| Crystal | Symmetry | System | Functional | Remark | Result |
|---|---|---|---|---|---|
| diamond cubic Si | Fd-3m | interstitial Sc, in its lowest form at each charge | DFT (r2SCAN) | one charge would lose its carrier to a band | triple donor level (2+/3+) above Ev -0.09 eV; d(ET − EV)/dp, +3/+2 level -12 meV/GPa; pressure coefficient of the (+3/+2) transition level relative to the conduction band, as depth below the CBM -6 meV/GPa |
| Al(CH3)Cl2 dissociation into AlCl2 and CH3 on the Al-terminated (110) surface of γ-TiAl | - | - | r2SCAN+rVV10//rev-vdW-DF2 | this method puts whole depositions too far uphill; the slab's lower magnetic state isn't used | reaction energy E_rxn, non-interacting separate adsorbates 0.39 eV |
| P42/nmc-phase Hf0.25Zr0.75O2 whose cation sites are 6.25% Ba and whose O sites are 3.12% vacant, the vacancies compensating the dopant | - | fully relaxed Zr23Hf7Ba2O62 supercell, one special quasi-random structure | r2SCAN+rVV10 | not checked against measurements; the tetragonal cell is distorted, and is tetragonal only on average | B_VRH 190 GPa; arithmetic mean of the Voigt and Reuss shear moduli 56 GPa |
| reaction Nb(CH3)3Cl2(g) + 19/2 SiHCl3(g) → NbSi2(s) + 3 SiCl3CH3(g) + 9/2 SiCl4(g) + 3 H2(g) + 7/2 HCl(g) | - | - | optB88-vdW//rev-vdW-DF2 | this method missed its lab check, putting depositions too far uphill | electronic energy of reaction -0.94 eV; free energy change of the reaction at 200 °C, 1 bar of each gas -2.29 eV; free energy change of the reaction at 300 °C, 1 bar of each gas -2.55 eV; free energy change of the reaction at 400 °C, 1 bar of each gas -2.81 eV |
| non-crystalline In–Ga–Zn oxide with [In]:[Ga]:[Zn] = 4:1:1 | - | In atom (neighbours O at 2.08, 2.13, 2.13, 2.15 and 2.35 Å; nearest metal In at 3.19 Å; 2.75 Å from the defect) at an O vacancy (charge +2; the missing O was bonded to 2 In and 2 Zn; nearest metals In at 2.0 Å, Zn at 2.4 Å, In at 2.7 Å, Zn at 2.8 Å and In at 3.4 Å) | LAK ΔSCF on r2SCAN geometries | not checked against measurements; a learned potential made the glass; includes a lasting rearrangement of the glass; without the cell's charged background, about 0.2 eV higher per unit of positive charge | In 3d core-level binding energy shift relative to the In average in the defect-free film 0.56 eV |
| native oxide of molybdenum, modeled as amorphous MoO3 with 4.1 OH per nm² | - | reaction O-H* + MoO2Cl2 → O-MoO2Cl* + HCl at a full inhibitor layer of butanethiol (bound by BuSH + OH* → C4H9S* + H2O; 4.1 per nm²), less one molecule per cell,, 1.46 nm² supercell | HSE06-D3(BJ)//r2SCAN+rVV10 | not checked against measurements; one patch of a glass that a learned potential made | apparent activation energy relative to the separated reactants -0.08 eV; activation barrier from the adsorbed state 0.96 eV; inhibitor-induced shift in transition-state energy (inhibited minus uninhibited surface, each at its best site) -0.34 eV; reaction energy to the adsorbed products, relative to the separated reactants -0.08 eV; net reaction energy with reactants and products at infinite separation 0.16 eV |
| the CsCl-type IrAl(110) / C11b WSi2(110) junction | - | listed from the bottom up, matched at 11:8 surface cells, strained by up to 1.9%, each crystal's close-packed rows turned from the last one's by 13° | DFT (r2SCAN) | this method missed its lab check; an idealized interface | Wad (WSi2 on IrAl) 3.01 J m⁻² |
| gaseous InMeBr | - | name: bromo(methyl)indium | binary-encounter-Bethe (BEB) theory on Hartree-Fock orbitals with an ωB97M-V threshold | not checked against measurements | 50 eV total electron ionisation (EI) cross-section 11.1 Å²; 70 eV total electron ionisation (EI) cross-section 11.3 Å²; 100 eV total electron ionisation (EI) cross-section 10.8 Å²; 200 eV total electron ionisation (EI) cross-section 8.43 Å²; 500 eV total electron ionisation (EI) cross-section 4.97 Å²; 1000 eV total electron ionisation (EI) cross-section 3.03 Å² |
| α-cristobalite SiO2(101) with 4.9 Si-CH3 per nm² | - | surface Si atom (bonded to 3 O, and to O of the adsorbate; 2.3 Å below the adsorbate-free surface's top heavy atom) beside reacted atomic O (turned into CH3O (with CH3 from the slab, on Si)), coverage 0.61 per nm² | PBEsol ΔSCF on r2SCAN+rVV10 geometries | its lab check passed, but had no case like this; other products may be lower | Si 2p3/2 binding energy (referenced to the vacuum level of the adsorbate-free surface, calibrated to one measured line) 107.28 eV; Si 2p3/2 CLS relative to the substrate component 0.06 eV |
| amorphous Ga-Zn-O with Ga:Zn = 1:2 | - | O atom (bonded to 1 Ga and 3 Zn; 2.89 Å from the defect) at interstitial H (charge -1; as H on metal; nearest metals Zn at 1.7 Å, Zn at 1.7 Å, Zn at 2.8 Å, Ga at 2.8 Å and Zn at 3.1 Å) | LAK on r2SCAN geometries | such values missed their lab check; a learned potential made the glass; usually not the lowest form at this charge | electric quadrupole coupling constant C_Q of the O-17 nucleus 3.23 MHz |
| amorphous InGaZnO4 (a-InGaZnO4) | - | In atom (bonded to 5 O; 3.88 Å from the defect) at an O vacancy (charge +2; the missing O was bonded to 1 Ga and 3 Zn; nearest metals Zn at 2.1 Å, Zn at 2.6 Å, Zn at 2.7 Å, Ga at 2.9 Å and In at 3.5 Å) | DFT (r2SCAN) | not checked against measurements; a learned potential made the glass; without the cell's charged background, about 0.2 eV higher per unit of positive charge; with the core hole its sign may differ | initial-state chemical shift of the In 1s binding energy from its mean in the defect-free film 0.37 eV; initial-state In 1s core-level binding energy shift relative to the same atom in the defect-free structure 0.06 eV |
| gas-phase dissociative ionization e⁻ + InCl(OMe) → In(OMe) + Cl⁺ + 2 e⁻ | - | - | ωB97M-V//ωB97X-D3(BJ) | not checked against measurements | thermochemical threshold at 0 K 15.00 eV |